Computed values

formula	symmetry	case	theory	remark	result
Ba3Cu2AgO6	C2/m, no. 12	-	r2SCAN	-	formation energy from the elements -1.75 eV atom⁻¹
NbO	Pm-3m	-0.5% uniaxial strain along [111]	HSE12s	-	electronic DOS in a window of about ±0.2 eV centered on the Fermi energy 0.216 states/eV per atom; strain energy per atom 0.364 meV per atom; stress along the uniaxial loading direction (positive for tension) -1.865 GPa
SrLa2TiO6	R-3, no. 148	-	HSE06	-	average volume per atom 14.6 Å^3/atom
Pd2P4SO11	P2, no. 3	-	HSE06	-	hole effective mass m_h* harmonically averaged over directions 5.988 m_0
Ca6AgAuSn4	I4/mmm	-	PET-OMat-S (machine-learned potential)	-	formation energy from the elements -0.61 eV atom⁻¹
V6CuAu	Pm-3, no. 200	-	PBEsol	-	largest single-site spin moment (m_max) 0.163 μB; Poisson's ratio ν_H in the Hill approximation 0.324; longitudinal sound speed in the polycrystalline material 5.930 km s⁻¹; v_t (polycrystal) 3.026 km s⁻¹; θ_D from the mean sound velocity 426.4 K
NbNiGe	F-43m, no. 216	-	MACE-MPA-0 (machine-learned potential)	-	bulk modulus K 168 GPa
AlGa2BSb3As	Pm, no. 6	-	r2SCAN	-	theoretical density 5.227 g cm⁻³; average nearest-neighbor distance ⟨d_NN⟩ 2.393 angstrom; unit-cell parameter a 6.735 angstrom; unit-cell parameter b 4.069 angstrom; length of lattice vector c 7.158 angstrom; conventional unit-cell parameter β 90.10 deg
LuMo2Si2	I4/mmm	-	PBEsol	-	average volume per atom 16.7 Å^3/atom
In6AlAs6Sb	R3m, no. 160	P = 4 GPa	PET-MAD-S 1.6 (machine-learned potential)	without LO-TO splitting	highest phonon wavenumber at q = 0 (without LO–TO splitting) 387 cm^-1
HfZr3V4N4	I4mm	-	MACE-MPA-0 (machine-learned potential)	-	minimum optical phonon frequency ω_min at the Γ point (imaginary modes negative) 128.4 cm^-1
HfCuAl	P4/nmm, no. 129	-	optPBE-vdW	-	electronic DOS in a window of about ±0.2 eV centered on the Fermi energy 0.640 states/eV per atom
TiV2Cr	P4/mmm	-	r2SCAN	-	unit-cell parameter a 2.943 angstrom; length of lattice vector c 6.310 angstrom; theoretical density 6.129 g cm⁻³; average nearest-neighbor distance ⟨d_NN⟩ 2.557 angstrom
PbGeSTe	Cm, no. 8	-	HSE06	-	calculated min. direct gap 0.985 eV; hole effective mass m_h* harmonically averaged over directions 0.294 m_0
ordered Mg0.5Zn0.5Hf0.5Ti0.5N2	P2/m, no. 10	-	PBEsol	-	θ_D from the mean sound velocity 602.7 K
MgZrNi4	F-43m, no. 216	-	HSE06	-	average volume per atom 13.1 Å^3/atom